First-principles data

Formula & Symmetry & Case & Method & Remark & Result \\
\hline
GaN & - & Pb on the Ga site, charge 0, spin 1/2, about C3v symmetry, nucleus: Ga with 4 N at 1.93 to 1.95 Å, 6.78 Å from the atom with the most spin, mean of 6 alike & r²SCAN on HSE06 geometries & - & C$_{Q}$(⁶⁹Ga) 3.80 MHz; Voronoi spin population of the atom 0.001 electrons \\
gas-phase dissociation SbH2(OSiMe3)⁻ → SbH2⁻ + OSiMe3 & - & - & ωB97M-V//ωB97X-D3(BJ) & not checked against measurements & ΔE of dissociation at 0 K 2.37 eV \\
Mo/o-HfO$_{2}$/Mo stack in short circuit ((001)-oriented Pca2_1 film, (110)-oriented metal) & - & 8 cation planes thick, bcc Mo strained to fit the film, abrupt single-domain model, polarization counted from cubic fluorite, with 1 O removed for each outermost cation at its top interface, polarized away from the top interface & r²SCAN+rVV10 & not checked against measurements & top-interface CBO shift from the stoichiometric-interface value -0.28 eV \\
TiBr$_{3}$Cl + HCl → TiBr$_{2}$Cl$_{2}$ + HBr (gas-phase protonolysis) & - & - & CCSD(T)//ωB97X-D3(BJ) & the same calculation in ωB97M-V missed its lab check on activation energies; its basis overbinds saddles with such heavy atoms, so the barrier is probably too low & Δ‡H at 298 K (singlet PES, referenced to separated reactants) 60.6 kJ mol⁻¹ \\
gaseous Ir(C5Me5)(cod) & - & name: (1,5-cyclooctadiene)(pentamethylcyclopentadienyl)iridium & binary-encounter-Bethe (BEB) theory on G0W0 levels//ωB97X-D3(BJ) & not checked against measurements & total ionisation cross section σ$_{ion}$ for 50 eV electrons 56.7 Å²; total ionisation cross section σ$_{ion}$ for 70 eV electrons 58.9 Å²; total ionisation cross section σ$_{ion}$ for 100 eV electrons 56.5 Å²; total ionisation cross section σ$_{ion}$ for 200 eV electrons 44.1 Å²; total ionisation cross section σ$_{ion}$ for 500 eV electrons 25.5 Å²; total ionisation cross section σ$_{ion}$ for 1000 eV electrons 15.4 Å² \\
bare Nb(110) surface & - & ordered monolayer of the thiol C10H5F17S (R-SH → RS* + ½ H2, R = 1H,1H,2H,2H-perfluorodecyl), areal density 3.26 nm⁻², 1-molecule supercell & rev-vdW-DF2 & this kind of calculation missed its lab check & SAM thickness (uncoated surface's top atom to molecules' top atom, H atoms excluded) 13.7 Å \\
rutile GeO$_{2}$ & - & Zn on the Ge site, N↑ − N↓ equivalent to 3 μB at q = +1 and 2 μB at q = 0 & DD-r²SCAN & such values missed their lab check & relaxation energy in charge state +1, from the equilibrium geometry of charge state 0 0.69 eV; Huang–Rhys factor S for relaxation in charge state +1 from the geometry of charge state 0 11; effective harmonic phonon energy of the q = +1 potential energy curve in the +1/0 configuration coordinate diagram 51 meV; relaxation energy in charge state 0, from the equilibrium geometry of charge state +1 0.76 eV; Huang–Rhys factor S for relaxation in charge state 0 from the geometry of charge state +1 11; effective harmonic phonon energy of the q = 0 potential energy curve in the +1/0 configuration coordinate diagram 56 meV \\
(0001)-oriented β-Si$_{3}$N$_{4}$ with surface concentrations of 6.0 × 10¹⁴ NH$_{2}$/cm² and 6.0 × 10¹⁴ NH/cm² & - & O atom (in C9H21O3Ti; bonded to C and Ti; one of 3 alike) of the adsorbed product of the step N-H* + Ti(OiPr)4 → N-Ti(OiPr)3* + iPrOH, coverage 0.67 × 10¹⁴ cm⁻² & PBEsol ΔSCF on r²SCAN+rVV10 geometries & not checked against measurements; the product may have lower forms & core-level O 1s binding-energy shift relative to O bonded to C and Ti in gaseous Ti(OiPr)4 -0.92 eV \\
elementary step WF$_{6}$* + Al* → WF$_{5}$* + AlF* on W(110) & - & - & harmonic transition-state theory on r²SCAN+rVV10//rev-vdW-DF2 & the same calculation in rev-vdW-DF2 missed its lab check on barriers; an adsorbed state has a lower form, perhaps behind a barrier; the saddle is only one stage's, and another may be higher; DFT didn't follow the whole path & log10 k$_{fwd}$ (s⁻¹ per site, unit coverages) at 200 °C 8.4; log10 k$_{fwd}$ (s⁻¹ per site, unit coverages) at 300 °C 9.2; log10 k$_{fwd}$ (s⁻¹ per site, unit coverages) at 400 °C 9.7 \\
amorphous In-Ga-O with In:Ga = 3:1 & - & In atom (neighbours O at 2.11, 2.14, 2.27, 2.28 and 2.37 Å; H at 1.84 Å; nearest metal Ga at 3.30 Å; 1.84 Å from the defect) at interstitial H (charge -1; as H on metal; nearest metals In at 1.8 Å, In at 2.1 Å, In at 2.8 Å, In at 2.9 Å and In at 3.5 Å) & r2SCAN & such values missed their lab check, which had only other elements; a learned potential made the glass; usually not the lowest form at this charge; the sign means little, as η is near 1 & ¹¹⁵In nuclear quadrupole coupling constant (C_Q) 241 MHz; asymmetry parameter of the nuclear quadrupole interaction 0.89 \\
Si dangling bond bonded back to two Si atoms and one O atom near the interface between SiO$_{2}$ and Si(001), model 3 & - & 0.7 Å into the Si from interface 2, total charge +1, reaction: Si-H + H in a bond of the channel → bare Si + H2 & HISS & one path at one site in one model; the H2 is bound to the site; the same calculation in HSE06 missed its lab check & E$_{a}$,fwd 1.35 eV; barrier height for the reverse reaction 0.90 eV; reaction energy (negative = exothermic) 0.45 eV \\
Ni2Al3 & P-3m1 & Ca on Al's site, the lowest of the inequivalent sites & RPBE on r²SCAN geometries & not checked against measurements & solution energy of Ca relative to bulk Ca and bulk Al 2.37 eV \\
orthorhombic MoN & Pnma, no. 62 & Ge in an interstitial position & optB86b-vdW on r²SCAN geometries & not checked against measurements; the perfect host can distort, which makes this less sure; it pushes an atom of N off its site & Ge defect formation energy (reference: elemental bulk Ge) 6.92 eV \\
O dangling bond (backed by one Al and one H) with F in place of the O near the interface of amorphous Al2O3 on monolayer WSe2 & - & at a depth of 0.8 Å in amorphous Al$_{2}$O$_{3}$ from interface 2 & HISS & one site in one model; includes a wider rearrangement of the stack; its depth differs with its charge; not checked against measurements & passivation reaction energy (negative if exothermic) exchanging atoms with F2 molecules and O2 molecules (Fermi level at mid-gap of monolayer WSe2) -2.09 eV \\
clean Ru(0001) surface & - & band of the antisymmetric N-C stretch of CH3 bonded to N (mixed with the rock of CH3 bonded to N; the 2nd highest in wavenumber of 3 such; one mode per cell) at the reacting site after the step Ti(NMe2)4 → Ti(NMe2)3* + NMe2*, supercell cross-section 1.0 nm² & r²SCAN+rVV10 & such values missed their lab check in r2SCAN+rVV10; the product may have lower forms & harmonic vibrational frequency 1128 1/cm \\
non-crystalline In–Ga–Zn oxide with [In]:[Ga]:[Zn] = 3:2:1 & - & Zn atom (bonded to 4 O; 2.45 Å from the defect) at interstitial H (charge -1; as a hydroxyl; nearest metals In at 2.4 Å, Zn at 2.4 Å, In at 2.5 Å, Ga at 2.6 Å and In at 3.1 Å) & r2SCAN & such values missed their lab check; a learned potential made the glass; metals trap two of the electrons, and in HSE06 such forms are almost never as stable as charge +1 & C_Q(⁶⁷Zn) -22.8 MHz; asymmetry parameter of the nuclear quadrupole interaction 0.81 \\
the reaction Al(CH3)(Cp)* → Al(CH3)* + (Cp)* on Al-terminated NiAl(100) & - & - & rev-vdW-DF2 & this method missed its lab check; an adsorbate's ring lies on the surface, and has nearly left its metal; no saddle, as the path falls straight to the products & barrier along the proposed path, relative to the adsorbed reactant 0.07 eV \\
hydroxylated β-Ga$_{2}$O$_{3}$ substrate, (010) face, OH site density 5.8 nm^-2 (terminal) and 5.8 nm^-2 (bridging) & - & reaction O-GaEt2* + OH → O-GaEt(OH)* + Et (ligand's substitution by a radical; following O-H* + GaEt3 → O-GaEt2* + C2H6; the grafted Ga is bonded to one O and one OH of the surface), periodic surface cell, 1.37 nm² & r²SCAN+rVV10 & not checked against measurements & reaction energy ΔE, separated reactants → separated products -1.97 eV; ΔE$_{rxn}$ from the separated reactants to the separated products, at the most favourable site found -2.57 eV; reaction energy from separated reactants to adsorbed products, before desorption -2.35 eV; desorption energy of the gas-phase product 0.38 eV \\
amorphous In-Zn-O with In:Zn = 1:2 & - & O atom (bonded to 1 In and 3 Zn; 3.95 Å from the defect) at interstitial H (charge -1; as a hydroxyl; nearest metals Zn at 2.7 Å, In at 2.7 Å, Zn at 2.8 Å, Zn at 3.1 Å and Zn at 3.1 Å) & LAK on r²SCAN geometries & such values missed their lab check; a learned potential made the glass; it may ionize in a larger cell; metals trap two of the electrons, and in HSE06 such forms are almost never as stable as charge +1; includes a lasting rearrangement of the glass & ¹⁷O C_Q -1.87 MHz \\
surface reaction CH(ad) → C(ad) + H(ad) on Ir(111) with coadsorbed nitrogen at 3.9 atoms/nm² & - & cell cross-section 1.03 nm^2 & harmonic transition-state theory on RPBE//rev-vdW-DF2 & - & log10 of the forward rate coefficient in s⁻¹ at 200 °C 0.3; log10 of the forward rate coefficient in s⁻¹ at 300 °C 2.5; log10 of the forward rate coefficient in s⁻¹ at 400 °C 4.2; log10(k$_{rev}$/s⁻¹) at 300 °C, per site at unit coverages 8.7 \\
gaseous GeF(OH)2 & - & name: fluorodihydroxogermanium & binary-encounter-Bethe (BEB) theory on Hartree-Fock orbitals with an ωB97M-V threshold & this method missed its lab check & maximum total electron-impact ionization cross section 6.95 Å² \\
rs-GaN with 2.08 cation% Li and 4.17 cation% Ti & - & zero stress, one Ga$_{45}$Ti$_{2}$LiN$_{48}$ special quasirandom structure (SQS) & r²SCAN+rVV10 & - & ECN(Ga) 6.0; average bond distance of Ga to its bonded neighbors 2.103 Å; ECN(Li) 6.0; average bond distance of Li to its bonded neighbors 2.212 Å; ECN(Ti) 5.9; average bond distance of Ti to its bonded neighbors 2.079 Å \\
OH-terminated amorphous HfO$_{2}$ (6.7 OH nm⁻²) & - & C atom (bonded to 3 H and C) of intact adsorbed HNEtMe, coverage 0.84 × 10¹⁴ cm⁻² & PBEsol ΔSCF on r²SCAN+rVV10 geometries & not checked against measurements; one small patch, and a learned potential made the glass & core-level C 1s binding-energy shift (relative to C bonded to 3 H and C in gaseous HNEtMe) -0.96 eV \\
gas-phase insertion reaction of SiHCl with SiF$_{4}$ giving SiHClFSiF$_{3}$ & - & - & ωB97X-D3(BJ) & - & Hirshfeld charge on the less positive Si at the reaction site in the product 0.37 e; Hirshfeld charge on the more positive Si at the reaction site in the product 0.50 e \\